{"compound": "LuNiSb", "space_group": "F-43m", "system": "on the lattice of TiNiSb", "method": "DFT (PBEsol)", "calculated bandgap [eV]": 0.28}
{"compound": "TaSi3C4", "space_group": "P3m1", "method": "DFT (PBEsol)", "c33 [GPa]": 492.2, "c44 [GPa]": 67.86, "Poisson's ratio (Hill)": 0.269, "polycrystalline P-wave velocity [km s⁻¹]": 8.023, "shear sound speed (polycrystalline) [km s⁻¹]": 4.513, "Debye temperature from elastic wave velocities [K]": 667.5}
{"compound": "intermetallic Rh2CuAl", "space_group": "P4/mmm", "method": "DFT (LDA)", "density of electronic states g(E) within roughly 0.2 eV on either side of the Fermi level [states/eV per atom]": 0.986, "mean Fermi velocity ⟨vF⟩ [10⁵ m/s]": 2.759, "Hill shear modulus [GPa]": 92.35, "Hill-averaged Young's modulus [GPa]": 244.9, "c11 [GPa]": 392.2, "c12 [GPa]": 115.0}
{"compound": "intermetallic MoRu2Al", "space_group": "Fm-3m", "method": "DFT (LDA)", "cell volume per atom [Å³/atom]": 13.6}
{"compound": "α-Sn", "space_group": "Fd-3m", "system": "at 2 GPa", "method": "LDA+SOC", "density of electronic states g(E) within roughly 0.2 eV on either side of the Fermi level [states/eV per atom]": 0.068}
{"compound": "antifluorite Li2S", "space_group": "Fm-3m", "method": "DFT (PBE)", "K0 [GPa]": 41, "measured": "bulk modulus 52 GPa"}
{"compound": "CaCdC2O6", "space_group": "R-3", "system": "same cell size and shape as CaMgC2O6", "method": "DFT (PBEsol)", "⟨dNN⟩ [angstrom]": 1.469, "⟨dNN⟩ (Cd site, 6-fold coordination) [angstrom]": 2.216}
{"compound": "zinc-blende CdSe", "space_group": "F-43m", "method": "DFT (PBEsol)", "E_f [eV/atom]": -0.56, "measured": "CdSe (α, P63mc): formation enthalpy -147.1 kJ/mol (298.15 K, third-law evaluation, Knudsen effusion vapour pressure)"}